{"compound": "Cu3PSe3S", "space_group": "Cm", "system": "(010) surface, ending in half a plane of CuSe over CuPSeS, from the bulk band edges", "method": "r²SCAN", "EA [eV]": 4.93}
{"compound": "lithium chloride monoammoniate", "space_group": "Cmc2₁, No. 36", "method": "r2SCAN+rVV10", "energy per unit area required to peel a layer from the bulk [meV/Å²]": 23.5, "exfoliation energy [meV/atom]": 41, "monolayer ionization energy [eV]": 5.87, "depth of the monolayer conduction band minimum below the vacuum level [eV]": 0.70, "monolayer thickness t (top to bottom atomic plane) [Å]": 6.01}
{"compound": "germanium telluride(1 0 0) surface", "space_group": "Pnma, No. 62", "system": "outermost layer Ge, subsurface Te", "method": "r2SCAN+rVV10", "change in distance of the outermost Ge atoms from the slab midplane on relaxation [Å]": -0.04}
{"compound": "α-Al2O3", "space_group": "R-3c", "system": "H on O's site", "method": "r2SCAN with HSE06 band edges", "remark": "further charges may be stable", "FWHM at 300 K of the luminescence from hole capture by a centre of charge 0 [eV]": 1.12}
{"compound": "Ga2 Mg2 N4 Sr1(0 1 0) surface", "space_group": "Cm, No. 8", "system": "outermost layer Ga2 Mg2 N4 Sr1, subsurface Ga2 Mg2 N4 Sr1", "method": "r²SCAN", "position of filled surface states above the valence band edge [eV]": 0.27, "lowest empty surface level below the bottom of the conduction band [eV]": 0.40, "mean of the two principal surface stresses (tension positive) [N/m]": 0.3}
{"compound": "Na1 O3 Rb1 Ti1(1 0 1̄) surface", "space_group": "C2/c, No. 15", "system": "outermost layer O, subsurface RbNaTiO, from the bulk band edges", "method": "r²SCAN", "valence band maximum below the vacuum level [eV]": 5.44}
{"compound": "Hg2SnS2Br2", "space_group": "P21/c", "system": "(10-2) surface, ending in S over Hg, S and Sn, from the bulk band edges", "method": "r2SCAN+rVV10", "EA [eV]": 3.46}
{"compound": "matlockite-type barium chloride fluoride(1 0 0) surface", "system": "outermost layer a half layer of BaClF, subsurface BaClF, from the bulk band edges", "method": "r²SCAN", "valence band maximum below the vacuum level [eV]": 6.63}
{"compound": "cubic Y2O3", "space_group": "Ia-3", "system": "Si on Y's site next to interstitial O", "method": "r²SCAN", "binding energy E_b for Si(Y)• + Oᵢ× ⇌ (Si(Y)-Oᵢ)• (energy released on pairing) [eV]": 0.47, "binding energy E_b for Si(Y)• + Oᵢ′′ ⇌ (Si(Y)-Oᵢ)′ (energy released on pairing) [eV]": 0.93, "binding energy E_b for Si(Y)′ + Oᵢ′′ ⇌ (Si(Y)-Oᵢ)′′′ (energy released on pairing) [eV]": -0.17}
{"compound": "Ba2 O8 Sn3", "space_group": "C2/m, No. 12", "system": "K(Ba) center, in the growth environment that most promotes this defect", "method": "r2SCAN with HSE06 band edges", "E_f(q = +1, E_F = E_VBM) [eV]": 1.30, "E_f(q = 0, E_F = E_VBM) [eV]": 1.43, "E_f(q = -1, E_F = E_VBM) [eV]": 2.59}
{"compound": "O14 Sr5 W3(0 0 1) surface", "space_group": "Cc, No. 9", "system": "outermost layer Sr, subsurface Sr and O", "method": "r²SCAN", "position of filled surface states above the valence band edge [eV]": 0.31, "mean of the two principal surface stresses (tension positive) [N/m]": -1.4}
{"compound": "rutile SnO2", "space_group": "P42/mnm", "system": "Al on Sn's site next to Ga on Sn's site", "method": "PBE0", "double acceptor level (-1/-2) above E_v [eV]": 1.92}